DFT results

1. loss of neutral NiPr₂ from GeCl₃(NiPr₂)⁻ to form GeCl₃⁻ in the gas phase: ωB97M-V//ωB97X-D3(BJ) (remark: not checked against measurements) ΔE of dissociation at 0 K 0.50 eV
2. loss of O⁻ from gaseous SOBr⁻ to give SBr: ωB97M-V//ωB97X-D3(BJ) (remark: not checked against measurements; a ground state's spin is unsure) ΔE of dissociation at 0 K 5.19 eV
3. gas-phase dissociation Cu(acac)(NCMe)⁻ → Cu(NCMe) + acac⁻, NCMe: acetonitrile, acac: acetylacetonato: ωB97M-V//ωB97X-D3(BJ) (remark: not checked against measurements; the ion is at best metastable; a dipole-bound anion wouldn't show in this basis) ΔE of dissociation at 0 K 1.37 eV
4. gas-phase dissociation ZnH(NMe2)⁺ → ZnH⁺ + NMe2: ωB97M-V//ωB97X-D3(BJ) (remark: not checked against measurements) ΔE of dissociation at 0 K 3.22 eV
5. loss of F⁻ from gaseous GaF(NH₂)⁻ to give Ga(NH₂): ωB97M-V//ωB97X-D3(BJ) (remark: not checked against measurements) ΔE of dissociation at 0 K 2.21 eV
6. gas-phase dissociation MoF5(SMe)⁺ → MoF5⁺ + SMe: ωB97M-V//ωB97X-D3(BJ) (remark: not checked against measurements) ΔE of dissociation at 0 K 1.79 eV
7. the gas-phase dissociation NiPr⁻ → (CH3)2CN⁻ + H, parent molecule: isopropylnitrene: ωB97M-V//ωB97X-D3(BJ) (remark: not checked against measurements) ΔE of dissociation at 0 K 0.94 eV
8. breakup of free HOCl⁻ (a cluster of weakly interacting fragments) into the ClO⁻ anion and neutral H: ωB97M-V//ωB97X-D3(BJ) (remark: not checked against measurements) ΔE of dissociation at 0 K 3.75 eV
9. unimolecular decomposition W(CF₃)Cl₅⁻ → Cl + W(CF₃)Cl₄⁻ in vacuum: ωB97M-V//ωB97X-D3(BJ) (remark: not checked against measurements; far from the other functionals) ΔE of dissociation at 0 K 2.60 eV
10. the gas-phase dissociation GaMeBr2⁺ → GaMeBr⁺ + Br: ωB97M-V//ωB97X-D3(BJ) (remark: not checked against measurements) ΔE of dissociation at 0 K 0.74 eV
11. loss of O⁻ from gaseous RuO₃⁻ to give RuO₂: ωB97M-V//ωB97X-D3(BJ) (remark: not checked against measurements; unsure, as CCSD(T) disagrees) ΔE of dissociation at 0 K 5.58 eV
12. gas-phase dissociation FeCp(SiH3)(CO)⁻ → Fe(SiH3)(CO) + Cp⁻: ωB97M-V//ωB97X-D3(BJ) (remark: not checked against measurements) ΔE of dissociation at 0 K 2.87 eV